First-principles data

[HSE06] Cu2Al2Te3Se (C2): calculated bandgap energy = 2.03 eV